First-principles data

r²SCAN predicts that Ga_Si in Y3Co7Si2 in #12 (1 in every 6 substituted) has a substitution energy of 0.66 eV.